Computed values

With r2SCAN, we obtain for LaOs2 [P63/mmc] a width of hyperbolic range of 0.00 eV and a mean interband ε2 from 800 to 2500 nm of 55.